First-principles data

Calculations on a defect pair of Si-site P and C-site Cl in 4H-SiC [P6_3mc, #186] (4H polytype, charge 0, on the C site with 4 Si at 1.88 to 1.90 Å and the Si site with 4 C at 1.89 to 1.90 Å, atom: Cl with 3 Si at 2.18 to 2.61 Å and 1 P at 2.74 Å, part of the defect) with PBEsol ΔSCF on r2SCAN geometries (remark: such values missed their lab check, which had only other elements) yield a Cl 2p XPS chemical shift vs. Cl on the C site (q = +3) of -2.11 eV.